Task: estimate the r2SCAN+rVV10 result for a C atom (in C5HF6O2; bonded to 3 F and C; one of 2 alike) of reacted hexafluoroacetylacetone (enol) (split into C5HF6O2 (on Mg) and H (on O)) on bare MgO(100) (coverage 0.71 per nm²) (remark: other products may be lower).
Answer: shortest bond length C-F 1.34 Å, longest bond length C-F 1.36 Å, bond length C-C 1.55 Å and height above the adsorbate-free surface's top heavy atom 2.9 Å

Task: estimate the r2SCAN+rVV10 result for a C atom (bonded to 2 F and 2 C; one of 4 alike) of intact adsorbed octafluorocyclobutane on hydroxylated m-ZrO₂(1̄11) at a bridging OH coverage of 4.5 nm⁻² (0.75 nm⁻² coverage).
Answer: shortest bond length C-F 1.33 Å, longest bond length C-F 1.34 Å, bond length C-C 1.57 Å and height above the adsorbate-free surface's top heavy atom 3.3 Å

Task: estimate the r2SCAN+rVV10 result for a C atom (in C5H3F6O2; bonded to 3 F and C; one of 2 alike) of reacted hexafluoroacetylacetone (enol) (turned into C5H3F6O2 (with H from the slab, on Si)) on Si(110), with one H on each top Si atom (coverage 0.80 per nm²) (remark: other products may be lower).
Answer: shortest bond length C-F 1.34 Å, longest bond length C-F 1.35 Å, bond length C-C 1.53 Å and height above the adsorbate-free surface's top heavy atom 3.6 Å